crystal, symmetry, system, theory, "p-type power factor anisotropy at 600 K (AMSET, best-axis peak over worst-axis value at the same doping)", "dimensionless figure of merit at 600 K, optimized over hole concentration, for an assumed phonon thermal conductivity", hole deformation potential [eV], optical dielectric constant (AMSET input)
CaPb3Te4, Cmmm, "temperature: 600, carriers: holes, doping: 19", r²SCAN, 2.1, 0.36, 2.1, 15.4